Calculated properties

- amorphous In-Zn oxide (In:Zn = 1:2), metal atom (of those within 4 Å) whose 1s level changes most at an O vacancy (charge +2): LAK ΔSCF on r2SCAN geometries (remark: not checked against measurements; a learned potential made the glass; some sites aren't minima in HSE06; some sites include a lasting rearrangement of the glass) scatter (1σ) of the core-level In 3d binding-energy shift (over 9 sites where that is In) 0.19 eV